Calculated properties

| Formula | Space group | Case | Method | Remark | Formation energy [eV] |
|---|---|---|---|---|---|
| Au3Ag3Sn2 | Amm2 | neutral gold vacancy defect (v_{Au}) (site 1 of 2), relative to the pure elements, supercell of 32 atoms | PBE+D3 | doubtful: it includes the strain energy of another functional's geometry | 0.55 |
| cubic Laves phase MgZn2 | - | neutral zinc-on-magnesium antisite (Zn_{Mg}), 24-atom cell, Mg-rich growth conditions | GGA-PBE | - | 0.84 |
| GaAlS3 | P-1 | neutral lithium in an interstitial position (Li_{i}), relative to the pure elements, supercell of 30 atoms | GGA-PBEsol | - | -1.04 |
| Ti2CuAl | Pmmm | neutral aluminum-on-copper antisite (Al_{Cu}), relative to the pure elements, supercell of 32 atoms | MACE-MPA-0 (machine-learned potential) | - | -0.81 |
| NbWTe4 | P-6m2 | neutral tellurium vacancy defect (v_{Te}) (next to 3 W), relative to the pure elements, supercell of 24 atoms | DFT-LDA | doubtful: it includes the strain energy of another functional's geometry | 3.58 |
| InGa2As3 | P3m1 | neutral indium-on-gallium antisite (In_{Ga}) (site 2 of 2), relative to the pure elements, supercell of 24 atoms | AM05 | doubtful: it includes the strain energy of another functional's geometry | 0.08 |
| TiNbRu4Al2 | R-3m | neutral aluminum vacancy defect (v_{Al}), relative to the pure elements, supercell of 32 atoms | r²SCAN | - | 5.47 |
| AlAs | I-4m2 | neutral aluminum self-interstitial (Al_{i}), -1% biaxial (001) strain, 32-atom supercell, Al-rich conditions | GGA-PBEsol | - | 3.25 |